Simulation summary

With r²SCAN+rVV10, we obtain for CF2 on hexagonal La2O3(0001) after fluorination, bearing 15.0 F per square nanometre (molecular adsorbate, areal density 0.83 nm⁻²) (remark: one of several forms of this termination; the surface is metastable, as it has a lower form) a surface distortion energy of 0.05 eV, an E(adsorbate in adsorbed geometry) − E(relaxed free adsorbate) of 0.01 eV, an adsorbate-surface interaction energy relative to the deformed fragments of -0.66 eV, an adsorption energy contribution from nonlocal vdW correlation of -0.16 eV, a zero-point vibrational energy difference upon adsorption of 0.06 eV and a top harmonic vibrational wavenumber of the adsorbate of 1272 cm^-1.
With r²SCAN ΔSCF, we obtain for a complex of N replacing S and Ti replacing Mo (N_S–Ti_Mo) in 2H-MoS2 (2H polytype, at the measured lattice, charge -1, atom: N with 1 Ti at 1.97 Å and 2 Mo at 1.98 Å, part of the defect) (remark: such values missed their lab check) a N 1s core-level shift with respect to N_S in the -1 charge state of -0.08 eV, a N 1s initial-state CLS vs. N_S (q = -1) of 0.15 eV and a core-hole screening contribution to the N 1s binding-energy shift with respect to substitutional N_S with charge -1 of -0.23 eV.
Calculations on a single Mo adatom on monolayer 1T-ZrS2 with rev-vdW-DF2 (remark: the same calculation in r2SCAN+rVV10 missed its lab check on barriers; assumes that the spin changes freely along the path) yield a hopping barrier along the easiest diffusion direction of 1.546 eV.
Calculations on a Ge dangling bond (back-bonds to two Ge and one Si) near the interface of SiO2 on strain-relaxed Si0.25Ge0.75(001) (0.5 Å into the Si0.25Ge0.75 from interface 2, total charge 0, reaction: Ge• + H2O → Ge-OH + H) with LC-ωPBE (remark: one path at one site in one model; the released atom ends up bonded, not free; an end point may not be fully relaxed; the path dips below its end; not checked against measurements) yield a reaction energy ΔE_r (E_FS − E_IS) of 1.71 eV.
With DFT-r2SCAN, we obtain for an O atom (bonded to 3 Ga; 2.84 Å from the defect) at an O vacancy (charge 0; the missing O was bonded to 3 Ga; nearest metals Ga at 1.4 Å, Ga at 1.5 Å, Ga at 2.3 Å, Ga at 3.3 Å and Ga at 3.3 Å) in Ga2O3 in the amorphous phase (remark: not checked against measurements; a learned potential made the glass; with the core hole its sign may differ) an initial-state oxygen 1s core-electron binding energy minus its mean value in the film without defects of -0.14 eV and an O 1s binding energy shift in the initial-state approximation, relative to the same atom without the defect of -0.25 eV.
With harmonic transition-state theory on RPBE//rev-vdW-DF2, we obtain for CH3OH(ads) → CH2OH(ads) + H(ads) on chd-precovered (1.9 nm⁻²) Ru(0001) (1.59 nm² cell, chd: 1,3-cyclohexadiene) (remark: any barrier to entering the layer is left out) a log10(reaction probability per collision from the gas) at 300 °C, site blocking by the layer ignored of -13.1.
With rev-vdW-DF2, we obtain for bond cleavage in CH3CH2OH* yielding CH2CH2OH* and H* on the (110) facet of Mo after preadsorption of 2.3 C5H4Et per nm² (1.75 nm² of surface per periodic cell) (remark: this method missed its lab check on clean surfaces' barriers; it binds differently on the clean surface; the clean surface's cell may differ in width) a ΔE_TS relative to the clean surface (gas-phase reference for both) of 0.63 eV.
With optB88-vdW//rev-vdW-DF2, we obtain for Zr(C2H5)CpCl2 adsorbed on Al-terminated D023-ZrAl3(110) (remark: the same calculation in rev-vdW-DF2 missed its lab check; a bond is so stretched that an adsorbate may be little more than its pieces) a formation energy relative to Zr(s), CH4(g), HCl(g) and H2(g) of 1.31 eV.
With r²SCAN on r²SCAN+rVV10 geometries, we obtain for an O atom (bonded to H and C, and to Ti of the surface; donating an H bond to O) of intact adsorbed acetylacetone (enol) on clean (101)-oriented anatase-type TiO2 surface (surface concentration Γ = 0.86 nm⁻²) a ground-state q_Bader(O) of -1.24 e, a Bader charge on core-ionised O, counting the hole's positive charge of -0.77 e and a core-hole-induced increase in the adsorbate's Bader electron count (overestimates CT) of 0.11.
Calculations on the reaction Ni(tmeda)Cl2* → NiCl2* + tmeda* on Ni/Si-terminated NiSi(111) precovered with 3.9 I per nm² (1.54 nm² cell, tmeda: tetramethylethylenediamine) with RPBE//rev-vdW-DF2 (remark: the path may rise further; only an estimate, as no saddle converged; may be bound too weakly, as this method favours another spin; the reactant is unbound in this method, so this means little) yield an activation energy from the adsorbed reactant of 0.73 eV.
Calculations on Cu(P(CH3)3)(acac) adsorbed on Al-terminated θ-CuAl2(001) precovered with 21.9 Cu per nm² (1.83 nm² cell, acac: acetylacetonate) with optB88-vdW//rev-vdW-DF2 (remark: the same calculation in rev-vdW-DF2 missed its lab check on clean surfaces; the surface itself rearranges; a bond is so stretched that an adsorbate may be little more than its pieces; the layer rearranges into a lower form than its reference; an adsorbed state may be short-lived; it may split as it lands; the layer is metastable; the clean surface was searched harder than the layer) yield a shift in adsorption energy vs. the clean surface (positive if weaker) of 1.03 eV.
Calculations on Si-Ge bond oxidation in an aqueous medium with ClO⁻ as the oxidant (SiGe represented by a SiH(OH)2-GeH3 cluster) (stepwise oxidation mechanism, 3 additional explicit waters, etchant concentration 1 mol/L) with LC-ωPBE-D3(BJ)/SMD//B3LYP-D4 (remark: this method missed its lab check; the change with temperature is unreliable; only the oxidant's O transfer was searched, and its Cl transfer may be much faster; ωB97M-V's barriers for Ge and SiGe are far above those from measured etch rates) yield a log10 of the Eyring rate constant per bond (s⁻¹) at 80 °C and 1 M etchant of 3.1.
Calculations on a complex of Cl replacing O and the H interstitial (Cl_O–H_i) in monoclinic ZrO2 in P2_1/c, #14 (defect charge +1, S = 1/2, O position (3 × Zr, d_avg = 2.09 Å), ~C1 point symmetry) with DFT-HSE06 (remark: this charge is never the stable one) yield a total spin population on the Cl atoms of 0.02 electrons, a total spin population on the H atoms of 0.04 electrons, a total spin population on the O atoms of 0.25 electrons and a total spin population on the Zr atoms of 0.69 electrons.
Calculations on an In atom (bonded to 6 O; 2.88 Å from the defect) at interstitial H (charge +1; as a hydroxyl; nearest metals Zn at 2.3 Å, Zn at 2.4 Å, In at 2.6 Å, In at 2.8 Å and In at 2.9 Å) in a-InZnO (In:Zn = 1:3) with DFT-r2SCAN (remark: such values missed their lab check, which had only other elements; a learned potential made the glass) yield an indium-115 quadrupolar coupling C_Q of 247 MHz and an asymmetry parameter of the nuclear quadrupole interaction of 0.82.
With r²SCAN+rVV10//rev-vdW-DF2, we obtain for a layer of adsorbed C5H7O2 on a Pt(111) slab (1.29 nm² cell, acac: acetylacetonate) (remark: not checked against measurements) a mean energy of formation per adspecies at a surface density of 0.8 nm⁻², relative to CH4(g), H2O(g) and H2(g) of 5.15 eV, a mean energy of formation per adspecies at a surface density of 1.6 nm⁻², relative to CH4(g), H2O(g) and H2(g) of 5.15 eV, a mean energy of formation per adspecies at a surface density of 2.3 nm⁻², relative to CH4(g), H2O(g) and H2(g) of 5.18 eV, a mean energy of formation per adspecies at a surface density of 3.1 nm⁻², relative to CH4(g), H2O(g) and H2(g) of 5.56 eV and a mean energy of formation per adspecies at a surface density of 4.7 nm⁻², relative to CH4(g), H2O(g) and H2(g) of 6.04 eV.
With a collision-limit estimate on r²SCAN-D4//PBE0-D3(BJ), we obtain for the gas-phase reaction BF3(py) → BF3 + pyridine (py: pyridine) (remark: not checked against measurements) a maximum possible log10 k∞ at 200 °C, k∞ in s⁻¹ of 6.8, a maximum possible log10 k∞ at 300 °C, k∞ in s⁻¹ of 8.8 and a maximum possible log10 k∞ at 400 °C, k∞ in s⁻¹ of 10.1.
Calculations on the ligand transfer F* + SiCl(CH3)3 → Cl* + SiF(CH3)3, which hands Cl to a top Al atom (originally bonded to 3 O and 3 F) on fluorinated α-Al2O3(0001) with 15.3×10¹⁴ F/cm² (simulation cell with a 1.37 nm² cross-section parallel to the surface) with HSE06-D3(BJ)//r²SCAN+rVV10 (remark: r2SCAN+rVV10 missed its lab check on barriers; a lower path may exist; a surface atom is also pulled from its site) yield an intrinsic activation energy (relative to the adsorbed reactant) of 2.86 eV, an E_TS relative to the separated reactants of 2.43 eV, a reverse barrier height referenced to an intermediate of 2.76 eV and an effective activation energy E_a,eff (largest uphill climb from any state to a later one, desorption included) of 2.86 eV.
With HSE06 on r²SCAN geometries, we obtain for the 60 In atoms in amorphous In-Zn oxide (In:Zn = 5:1) (defect-free, quenched sample 7) (remark: such values missed their lab check, which had only other elements; a learned potential made the glass) a mean absolute C_Q(¹¹⁵In) (all sites) of 211 MHz, a mean absolute ¹¹⁵In quadrupolar coupling constant C_Q over the 30 sites coordinated by 5 O atoms of 215 MHz and a mean absolute ¹¹⁵In quadrupolar coupling constant C_Q over the 28 sites coordinated by 6 O atoms of 202 MHz.
Calculations on a surface Al atom (bonded to 3 N, and to 2 F of the adsorbate; 1.6 Å below the adsorbate-free surface's top heavy atom) beside reacted WF6 (turned into F6OW (with O from the slab, on Al)) on AlN(10-10), with one OH on each top Al and one H on each top N (coverage 1.08 per nm²) with r²SCAN on r²SCAN+rVV10 geometries (remark: the surface is metastable, as it has a lower form; other products may be lower) yield a ground-state q_Bader(Al) of 2.46 e and a Bader charge on core-ionised Al, counting the hole's positive charge of 2.82 e.
Calculations on an O atom (bonded to 3 In and 1 Ga; 3.80 Å from the defect) at two interstitial H from a split H2 (charge 0; as one H on metal and a hydroxyl; the metals nearest to either H are In at 1.8 Å, Ga at 2.3 Å, In at 2.7 Å, In at 2.7 Å and In at 2.8 Å) in a-InGaO (In:Ga = 1:1) with LAK on r²SCAN geometries (remark: such values missed their lab check; a learned potential made the glass; the sign means little, as η is near 1) yield an electric quadrupole coupling constant C_Q of the O-17 nucleus of -2.45 MHz.
With LAK on r²SCAN geometries, we obtain for an O atom (bonded to 2 In and 2 Ga; 2.94 Å from the defect) at an O vacancy (charge 0; the missing O was bonded to 1 In, 1 Ga and 1 Zn; nearest metals Zn at 2.1 Å, In at 2.3 Å, Ga at 2.5 Å, Ga at 2.6 Å and Zn at 3.2 Å) in a-In–Ga–Zn–O with cation ratio In:Ga:Zn = 3:2:1 (remark: such values missed their lab check; a learned potential made the glass) an electric quadrupole coupling constant C_Q of the O-17 nucleus of 3.62 MHz.
Calculations on an F atom (bonded to S; 2.6 Å above the adsorbate-free surface's top heavy atom) of intact adsorbed SF4 on hydroxylated monoclinic HfO2(-111) surface (2.3 terminal OH/nm², 2.3 bridging OH/nm²) (surface concentration Γ = 0.76 nm⁻²) with HSE06 ΔSCF on r²SCAN+rVV10 geometries (remark: its lab check passed, but had no case like this; partly dissociated, with a bond stretched by over 18%; at best metastable, as a reacted form is lower) yield a F 1s core ionization energy (relative to the vacuum level of the surface with no adsorbate, calibrated using one experimental peak) of 692.47 eV.
With r²SCAN+rVV10//rev-vdW-DF2, we obtain for HI adsorbed on Ir(111) precovered with 1.9 (MeCp) per nm² (1.61 nm² cell) (remark: the same calculation in rev-vdW-DF2 missed its lab check on clean surfaces) an E_ad (negative = bound) of -0.62 eV.
Calculations on the reaction Pt(PF3)2* → Pt(PF3)* + PF3* on Si-terminated PtSi(011) (axes b < a < c) precovered with 10.1 Si per nm² (1.58 nm² of surface per periodic cell) with optB88-vdW//rev-vdW-DF2 (remark: the same calculation in rev-vdW-DF2 missed its lab check on clean surfaces' barriers; it binds differently on the clean surface) yield a ΔE_TS relative to the clean surface (gas-phase reference for both) of -0.72 eV.
Calculations on polar orthorhombic (Pca21) Hf0.75Zr0.25O2 with Ti on 3.12% of the cation sites (zero stress, one Hf23Zr8TiO64 special quasirandom structure (SQS)) with r²SCAN+rVV10 yield an average Bader charge of Ti of 2.36 e, an average Bader charge of Hf of 2.73 e, an average Bader charge of Zr of 2.69 e and an average Bader charge of O of -1.35 e.
Calculations on an O atom (bonded to 3 In and 1 Ga; 3.16 Å from the defect) at an O vacancy holding one H (charge +1; as H on metal; the missing O was bonded to 2 Ga; nearest metals Ga at 1.8 Å, Ga at 2.0 Å, Ga at 2.7 Å, In at 3.3 Å and In at 3.6 Å) in a-InGaO (In:Ga = 1:2) with HSE06 on r²SCAN geometries (remark: such values missed their lab check; a learned potential made the glass) yield an electric quadrupole coupling constant C_Q of the O-17 nucleus of 1.56 MHz.
With DFT-HSE06, we obtain for V_O near the SiO2/Si0.75Ge0.25(001) interface, Si0.75Ge0.25 strained to Si (within a-SiO2, 0.4 Å beyond interface 1, first shell of 2 Si) (remark: one site in one model) a M_tot (spin) for charge state 0 of 0.00 μB and a minimum Si–Si distance across the vacancy (q = 0) of 4.02 Å.
Calculations on an O atom (bonded to 2 Hf at 1.97 to 1.98 Å with an angle of 106°; 3.4 Å from the defect's centre; 1.9 Å into the amorphous HfO2 from the interface) at an O vacancy with added F (charge +1; 0.5 Å into the amorphous HfO2 from the interface) in a stack of a-HfO2 on monolayer WSe2 with PBEsol ΔSCF on HSE06+D3(BJ) geometries (remark: atoms' shifts narrowly missed their lab check; one small model of the interface; includes a wider rearrangement of the stack; atoms move off their sites) yield an O 1s BE shift (reference: mean peak position inside the amorphous HfO2, defect absent) of -0.79 eV, an initial-state (IS) core-level shift ΔE_IS of O 1s, with the mean binding energy inside the defect-free amorphous HfO2 taken as zero of -0.67 eV and a ΔBE(O 1s), final-state component, w.r.t. avg. BE inside defect-free a-HfO2 of -0.12 eV.
With DFT-PBEsol, we obtain for the band of the Si-O stretch of OH bonded to Hf and Si (mixed with the C-C stretch of CH3 bonded to C; one mode per cell) at the reacting site after the step O-H* + Hf(OiPr)4 → O-Hf(OiPr)3* + iPrOH on α-cristobalite SiO2(101) with a single-silanol density of 4.9 nm⁻² (cell covering 1.6 square nanometres) (remark: not checked against measurements; another conformer than in r2SCAN+rVV10; the product may have lower forms) an IR band intensity per simulation cell (electric field along the surface normal) of 10 km/mol.
With rev-vdW-DF2, we obtain for SiHI2 adsorbed on Si-terminated TaSi2(10-12) precovered with 9.2 Cl per nm² (1.53 nm² cell) (remark: the surface itself rearranges; the layer rearranges into a higher form than its reference, and a lower one may exist; the layer has a lower arrangement that the search missed; may include a further rebuilding of the surface; the layer is metastable) a sum of net atomic Bader charges over the adsorbate of 0.10 e, a work-function difference between the surface with and without the adsorbate of -0.08 eV and a top harmonic vibrational frequency of the adsorbed species of 2185 cm^-1.
With DFT-HSE06, we obtain for Pd on C's site in C in Fd-3m (charge -1, spin 3/2, about Td symmetry, nucleus: C with 4 C at 1.52 to 1.55 Å, 3.93 Å from the atom with the most spin, mean of 12 alike) a ¹³C hyperfine A-tensor eigenvalue closest to zero of 11.5 MHz, a ¹³C hyperfine tensor eigenvalue with the second-largest absolute value of 11.5 MHz, an A(¹³C) principal value (largest in magnitude) of 15.0 MHz and a core-polarization contribution to the ¹³C isotropic hyperfine coupling constant of -0.91 MHz.
With HSE06 on r²SCAN geometries, we obtain for an O atom (bonded to 1 In, 1 Ga and 1 Zn; 2.60 Å from the defect) at an O vacancy holding one H (charge +1; as H on metal; the missing O was bonded to 1 In, 1 Ga and 1 Zn; nearest metals Zn at 1.8 Å, In at 2.0 Å, Ga at 2.5 Å, Ga at 3.3 Å and In at 3.7 Å) in InGaZnO4 (amorphous, quench rate = 3 K/ps) (remark: such values missed their lab check; a learned potential made the glass) an electric quadrupole coupling constant C_Q of the O-17 nucleus of 3.77 MHz.